crystal & symmetry & method & remark & formation energy [eV per atom] \\
\hline
HfZrO4 & Pmmn & LDA & doubtful: it includes the strain energy of another functional's geometry & -3.83 \\
monoclinic SrZnSi2O6 & C2/c & SevenNet-0 (machine-learned potential) & - & -2.64 \\